hafnium(IV) oxide (HfO2) [Pca21, No. 29], (100) facet, 10.4 Å film by HSEsol → VBM depth below vacuum 8.34 eV